We ran HSE06 hybrid DFT on Sr<sub>2</sub>SnS<sub>3</sub>Se (space group No. 40) and found that its calculated smallest direct gap is 3.376 eV.
When sphalerite ZnSe (uniaxial strain ∥ [111]: -3%) is calculated with PBEsol+D3, the calculated smallest direct gap is 0.993 eV. In experiments on ZnSe (F-43m), the band gap is 2.7 eV (p-type).
We ran DFT-LDA on BiGaF<sub>6</sub> (space group No. 148) ((11-20) plane strained biaxially by -1%) and found that its calculated smallest direct gap is 4.845 eV.
We ran DD-PBE0 on Na2LaO6I (space group R-3) (+2% biaxial strain in the (11-20) plane, other dimensions held) and found that its calculated smallest direct gap is 5.688 eV.
We ran rev-vdW-DF2 on Mg2PSb3 (space group Cmc21) (remark: doubtful: the gap is so narrow that the bands may be crossed or inverted) and found that its calculated smallest direct gap is 0.322 eV.
We ran DD-r²SCANH on CdSc<sub>2</sub>Se<sub>4</sub> (space group No. 111) (fixed CdGa<sub>2</sub>Se<sub>4</sub> cell) and found that its calculated smallest direct gap is 3.134 eV.
When ZrGeO<sub>4</sub> (space group No. 141) ((001) plane strained biaxially by -0.5%) is calculated with optPBE-vdW, the calculated smallest direct gap is 4.142 eV.
We ran sX-LDA on Ge<sub>2</sub>Si (space group No. 141) ((110) plane strained biaxially by -1%) and found that its calculated smallest direct gap is 0.609 eV.
We ran DFT (PBEsol) on Al<sub>3</sub>BN<sub>2</sub>P<sub>2</sub> (space group No. 115) ((001) plane strained biaxially by +1.6%) and found that its calculated smallest direct gap is 0.523 eV.
When Ga<sub>4</sub>SiGe<sub>3</sub>O<sub>14</sub> (space group No. 166) (fixed In<sub>4</sub>SiGe<sub>3</sub>O<sub>14</sub> cell) is calculated with DFT-LDA, the calculated smallest direct gap is 0.215 eV.
We ran HSEsol on BaSr<sub>2</sub>S<sub>3</sub> (space group No. 71) and found that its calculated smallest direct gap is 3.305 eV, its hole mass (harmonic mean over directions) is 0.521 m_e, its shear modulus (Hill average) is 32.16 GPa, its Young's modulus (Hill average) is 80.01 GPa, its Poisson's ratio (Hill average) is 0.244 and its longitudinal speed of sound in a polycrystal is 4.886 km/s.
When Rb<sub>2</sub>CuAgZn<sub>2</sub>Se<sub>4</sub> (space group No. 12) (uniaxial strain ∥ [100]: -0.8%) is calculated with r2SCAN meta-GGA, the calculated smallest direct gap is 2.115 eV.